Simulation summary

At the hybrid DFT (HSE06) level, CoCu3C6N6 (P-31m) (remark: doubtful: it includes the strain energy of another functional's geometry) shows an E_form of 0.25 eV atom⁻¹.
At the DFT (PBEsol) level, Ni1 P3 Si2 (#8) (Cm-ordered) shows an E_form of -0.26 eV atom⁻¹.